VSnS3Te in P3m1 by rVV10 (remark: doubtful: it relaxed to a cell whose proportions differ from the given one's by over 8%) → lowest optical phonon frequency at Γ (imaginary shown as negative) -91.88 cm⁻¹